| crystal | space group | system | theory | result |
|---|---|---|---|---|
| 4H-silicon carbide | - | Si-site Cd, 4H polytype, q = -1, S = 1/2, hexagonal Si site, near-C1 symmetry | PBEsol on HSE06 geometries | total spin population on the C atoms 0.84 electrons; total spin population on the Cd atoms 0.08 electrons; total spin population on the Si atoms 0.08 electrons |
| C | Fd-3m | Zr on C's site, charge +1, spin 1/2, about Cs symmetry | DD-PBE0 on HSE06 geometries | total spin population on the C atoms 0.83 electrons; total spin population on the Zr atoms 0.17 electrons |